Computed values

When HfCo4Ge3 [I4/mmm, no. 139] is calculated with PET-OMat-S (machine-learned potential), the lowest optical phonon at the zone centre (negative if imaginary) is 96.53 cm⁻¹.
We ran optB88-vdW on TiHfCN [P4/mmm, no. 123] and found that its lowest optical phonon at the zone centre (negative if imaginary) is 217.1 cm⁻¹.
We ran SevenNet-l3i5 (machine-learned potential) on RbKAuP [P2_1/m, no. 11] and found that its lowest optical phonon at the zone centre (negative if imaginary) is 38.33 cm⁻¹.
When MnCoP [P4/nmm, no. 129] is calculated with MACE-MPA-0 (machine-learned potential), the lowest optical phonon at the zone centre (negative if imaginary) is 142.5 cm⁻¹.